Simulation summary

* AlPS₂ (space group P2/c): PBEsol E_form -0.40 eV atom⁻¹
* MgCoSn (space group P4/nmm): PET-OMat-S (machine-learned potential) E_form -0.13 eV atom⁻¹
* Li3VO4 (space group I-42m): SCAN+rVV10 (remark: doubtful: it includes the strain energy of another functional's geometry) E_form -2.64 eV atom⁻¹
* Au3PdIn2 (space group P3m1): HSE06 (remark: doubtful: it includes the strain energy of another functional's geometry) E_form -0.16 eV atom⁻¹
* CoPt₄Cu₃ (space group P3m1): PBEsol E_form -0.07 eV atom⁻¹
* AlTa₂W₈ (space group C2/m): r²SCAN+SOC (remark: doubtful: it includes the strain energy of another functional's geometry) E_form -0.02 eV atom⁻¹
* AgPdAu₂In (space group P3m1): HSE06 E_form -0.18 eV atom⁻¹
* Rb₃SbTe₄ (space group I4̄3m): LDA (remark: doubtful: it includes the strain energy of another functional's geometry) E_form -0.60 eV atom⁻¹
* TiGeSi2O8 (space group P3): PBEsol E_form -2.60 eV atom⁻¹
* Ga₂As₂Se₃Te₃ (space group P2/m): r²SCAN+D3(BJ) E_form -0.17 eV atom⁻¹
* Ag₅F₄Br (space group I4/m): PBEsol E_form -0.76 eV atom⁻¹
* MgSn₂P₂ (space group Cmc2₁): PET-MAD-S 1.6 (machine-learned potential) E_form -0.22 eV atom⁻¹
* Mg2ScN (space group R-3m): r2SCAN E_form -0.38 eV atom⁻¹
* CaRhO (space group P4₂/mmc): SevenNet-l3i5 (machine-learned potential) E_form -1.13 eV atom⁻¹
* TiAu₂Al (space group P4/mmm): r2SCAN E_form -0.45 eV atom⁻¹
* Sc₂NiAg (space group P4/mmm): r2SCAN (remark: doubtful: it includes the strain energy of another functional's geometry) E_form -0.39 eV atom⁻¹
* Hf₂NbSb (space group P4/mmm): LDA (remark: doubtful: it includes the strain energy of another functional's geometry) E_form -0.34 eV atom⁻¹
* PtNi3Ge4 (space group Pm): MACE-MPA-0 (machine-learned potential) E_form -0.34 eV atom⁻¹
* CsInAs (space group C2/m): PBEsol E_form -0.43 eV atom⁻¹
* NpNi₂Sn₂ (space group I4/mmm): r2SCAN E_form -0.30 eV atom⁻¹
* GaBiTe (space group Pnma): vdW-DF-cx (remark: doubtful: it includes the strain energy of another functional's geometry) E_form -0.21 eV atom⁻¹
* Cr2TaNbC4 (space group P2/m): r2SCAN E_form -0.34 eV atom⁻¹
* Bi₄Sb₂Se₉ (space group Cm): rev-vdW-DF2 E_form -0.35 eV atom⁻¹
* CdBe7S5Se3 (space group P3m1): HSE06 (remark: doubtful: it includes the strain energy of another functional's geometry) E_form -0.97 eV atom⁻¹
* Bi2InSe4Cl (space group C2/m): PBEsol E_form -0.53 eV atom⁻¹
* TiAu₃ (space group Pmmn): HSE06 (remark: doubtful: it includes the strain energy of another functional's geometry) E_form -0.30 eV atom⁻¹
* Mo₂N (space group P3̄1m): r²SCAN+rVV10 E_form -0.36 eV atom⁻¹ [lab value: Mo2N (phase not stated): formation enthalpy = -19.5 kcal/mol (298.15 K, combustion calorimetry)]
* B₂Al₂AsSb₃ (space group Fmm2): PBEsol E_form 0.25 eV atom⁻¹
* CdSnBi₂ (space group P4/mmm): r2SCAN E_form 0.20 eV atom⁻¹
* CsRbPdSi₂ (space group P3m1): vdW-DF-C09 E_form 0.01 eV atom⁻¹
* Hf₃Te₂Se (space group C2/m): rev-vdW-DF2 E_form -0.81 eV atom⁻¹
* WMoIrCu (space group Pmm2): vdW-DF2 (remark: doubtful: it includes the strain energy of another functional's geometry) E_form 0.07 eV atom⁻¹